Calculated properties

## orthorhombic MnCoSi in #62
r²SCAN results
√⟨u²⟩ per Cartesian component for Mn at 298 K: 0.072 angstrom
√⟨u²⟩ per Cartesian component for Co at 298 K: 0.062 angstrom
√⟨u²⟩ per Cartesian component for Si at 298 K: 0.067 angstrom

## 1T-germanium diiodide
r2SCAN+rVV10 results
√⟨u²⟩ per Cartesian component for Ge at 298 K: 0.162 angstrom
√⟨u²⟩ per Cartesian component for I at 298 K: 0.140 angstrom

## orthorhombic TaNiP in #62
r²SCAN results
√⟨u²⟩ per Cartesian component for Ta at 298 K: 0.056 angstrom
√⟨u²⟩ per Cartesian component for Ni at 298 K: 0.070 angstrom
√⟨u²⟩ per Cartesian component for P at 298 K: 0.061 angstrom

## rhombohedral Cu₂Cr₃GeS₈ in #166
r²SCAN results
√⟨u²⟩ per Cartesian component for Cu at 298 K: 0.093 angstrom
√⟨u²⟩ per Cartesian component for Cr at 298 K: 0.076 angstrom
√⟨u²⟩ per Cartesian component for Ge at 298 K: 0.085 angstrom
√⟨u²⟩ per Cartesian component for S at 298 K: 0.078 angstrom

## OsF6 in Pnma
r2SCAN+rVV10 results
√⟨u²⟩ per Cartesian component for Os at 298 K: 0.148 angstrom
√⟨u²⟩ per Cartesian component for F at 298 K: 0.186 angstrom

## Y3In3ZrTe8 in R-3m
r2SCAN+rVV10 results
√⟨u²⟩ per Cartesian component for Y at 298 K: 0.105 angstrom
√⟨u²⟩ per Cartesian component for In at 298 K: 0.148 angstrom
√⟨u²⟩ per Cartesian component for Zr at 298 K: 0.107 angstrom
√⟨u²⟩ per Cartesian component for Te at 298 K: 0.106 angstrom

## cubic MgZrIrIn in #216
r²SCAN results
√⟨u²⟩ per Cartesian component for Mg at 298 K: 0.097 angstrom
√⟨u²⟩ per Cartesian component for Zr at 298 K: 0.068 angstrom
√⟨u²⟩ per Cartesian component for Ir at 298 K: 0.075 angstrom
√⟨u²⟩ per Cartesian component for In at 298 K: 0.077 angstrom

## rhombohedral Y₃MoO₆ in #148
r2SCAN+U results
√⟨u²⟩ per Cartesian component for Y at 298 K: 0.064 angstrom
√⟨u²⟩ per Cartesian component for Mo at 298 K: 0.059 angstrom
√⟨u²⟩ per Cartesian component for O at 298 K: 0.077 angstrom

## Ba2Hf7O16 in R-3
r²SCAN results
√⟨u²⟩ per Cartesian component for Ba at 298 K: 0.068 angstrom
√⟨u²⟩ per Cartesian component for Hf at 298 K: 0.056 angstrom
√⟨u²⟩ per Cartesian component for O at 298 K: 0.073 angstrom

## Ba2SrB6O12 in R-3c
r²SCAN results
√⟨u²⟩ per Cartesian component for Ba at 298 K: 0.106 angstrom
√⟨u²⟩ per Cartesian component for Sr at 298 K: 0.101 angstrom
√⟨u²⟩ per Cartesian component for B at 298 K: 0.107 angstrom
√⟨u²⟩ per Cartesian component for O at 298 K: 0.125 angstrom

## monoclinic SrNbF₇ in #11
r²SCAN results
√⟨u²⟩ per Cartesian component for Sr at 298 K: 0.095 angstrom
√⟨u²⟩ per Cartesian component for Nb at 298 K: 0.081 angstrom
√⟨u²⟩ per Cartesian component for F at 298 K: 0.128 angstrom

## orthorhombic SrEr₂O₄ in #62
r²SCAN results
√⟨u²⟩ per Cartesian component for Sr at 298 K: 0.077 angstrom
√⟨u²⟩ per Cartesian component for Er at 298 K: 0.062 angstrom
√⟨u²⟩ per Cartesian component for O at 298 K: 0.078 angstrom

## Sr2Ti2As2OF2 in I4/mmm
r²SCAN results
√⟨u²⟩ per Cartesian component for Sr at 298 K: 0.090 angstrom
√⟨u²⟩ per Cartesian component for Ti at 298 K: 0.082 angstrom
√⟨u²⟩ per Cartesian component for As at 298 K: 0.081 angstrom
√⟨u²⟩ per Cartesian component for O at 298 K: 0.094 angstrom
√⟨u²⟩ per Cartesian component for F at 298 K: 0.098 angstrom

## rhombohedral CoGaV₃Se₈ in #160
r²SCAN results
√⟨u²⟩ per Cartesian component for Co at 298 K: 0.091 angstrom
√⟨u²⟩ per Cartesian component for Ga at 298 K: 0.085 angstrom
√⟨u²⟩ per Cartesian component for V at 298 K: 0.082 angstrom
√⟨u²⟩ per Cartesian component for Se at 298 K: 0.086 angstrom

## cubic Ba₂LaFeO₆ in #225
r2SCAN+U results
√⟨u²⟩ per Cartesian component for Ba at 298 K: 0.091 angstrom
√⟨u²⟩ per Cartesian component for La at 298 K: 0.065 angstrom
√⟨u²⟩ per Cartesian component for Fe at 298 K: 0.057 angstrom
√⟨u²⟩ per Cartesian component for O at 298 K: 0.104 angstrom

## tetragonal K₅La₄Si₄O₁₆F in #82
r²SCAN results
√⟨u²⟩ per Cartesian component for K at 298 K: 0.103 angstrom
√⟨u²⟩ per Cartesian component for La at 298 K: 0.075 angstrom
√⟨u²⟩ per Cartesian component for Si at 298 K: 0.071 angstrom
√⟨u²⟩ per Cartesian component for O at 298 K: 0.097 angstrom
√⟨u²⟩ per Cartesian component for F at 298 K: 0.116 angstrom